Simulation summary

C2F6O3 (space group P-1), at 4.5 GPa by r2SCAN+D3(BJ) (remark: without LO-TO splitting) → ω_max(Γ) 1300 cm-1
F6InNaTi (space group P312) by HISS (remark: without LO-TO splitting) → ω_max(Γ) 612 cm-1
Cu2P2Zr (space group P-3m1), +4.5% axial strain along [0001] at fixed cross-section by PET-OMat-S (machine-learned potential) (remark: without LO-TO splitting) → ω_max(Γ) 303 cm-1
Co4NiSc5 (space group P4/mmm) by PBEsol (remark: without LO-TO splitting) → ω_max(Γ) 311 cm-1